Calculated properties

DFT-r2SCAN predicts that orthorhombic Sn5Pt3Ca2 (Pnma) has a volume per atom of 22.0 A^3/atom.